Crystal; Space group; System; Functional; Remark; Result
SrPdCuGe2(100) surface; I-4m2; 8.6 Å film; BEEF-vdW; -; N(E) within ~0.2 eV of EF 0.620 states/eV per atom
V2Ir3Al(110) surface; P4/mmm; 7.9 Å film; r2SCAN+SOC; -; N(E) within ~0.2 eV of EF 0.957 states/eV per atom
MgScRhPt; F-43m; (110) surface, 6.7 Å film; HSE06 hybrid DFT; -; N(E) within ~0.2 eV of EF 0.355 states/eV per atom
Mg5AgSn4; P4/mmm; (110) surface, 4.7 Å film; DFT (PBEsol); doubtful; N(E) within ~0.2 eV of EF 0.386 states/eV per atom
CuFeSb; -; slab cut parallel to the (100) plane, about 8 Å thick, with Mn for the outermost Cu; HSE06 hybrid DFT; -; "N(E) within ~0.2 eV of EF 0.289 states/eV per atom; spin polarization around the Fermi energy 43.25 %; largest atomic spin magnetic moment 4.266 Bohr magnetons"
FeRh4Si2; R-3m; (0001) surface, 13.3 Å film; SOGGA; -; "N(E) within ~0.2 eV of EF 0.675 states/eV per atom; spin polarization around the Fermi energy -32.16 %; largest atomic spin magnetic moment 3.061 Bohr magnetons"
Y3Sn7; Cmmm; -; r2SCAN+SOC; -; N(E) within ~0.2 eV of EF 0.368 states/eV per atom
Ni2Sn(11-20) surface; P6_3/mmc; 8.5 Å film; SOGGA; -; N(E) within ~0.2 eV of EF 0.759 states/eV per atom
BaAgZn2(11-20) surface; R-3m; 9.0 Å film; MS-PBEl; -; N(E) within ~0.2 eV of EF 0.632 states/eV per atom
InAu2Sb(11-20) surface; R-3m; 10.4 Å film; HSE06 hybrid DFT; -; N(E) within ~0.2 eV of EF 0.433 states/eV per atom
IrNiGe2; Pmc2_1; -; HSE06 hybrid DFT; -; N(E) within ~0.2 eV of EF 0.212 states/eV per atom
Sr6RhGa2; P-62m; -; BEEF-vdW; -; N(E) within ~0.2 eV of EF 0.648 states/eV per atom
MgAgCu2; I-4m2; (100) surface, 9.6 Å film; r2SCAN meta-GGA; -; N(E) within ~0.2 eV of EF 0.382 states/eV per atom
Y5NiAu4(110) surface; P4/mmm; 7.5 Å film; r2SCAN+rVV10; -; N(E) within ~0.2 eV of EF 0.818 states/eV per atom
MgPtIn(110) surface; F-43m; 13.4 Å film; r2SCAN meta-GGA; -; N(E) within ~0.2 eV of EF 0.498 states/eV per atom
MgSc2Hf(10-10) surface; R-3m; 9.2 Å film; DFT (PBEsol); -; N(E) within ~0.2 eV of EF 1.376 states/eV per atom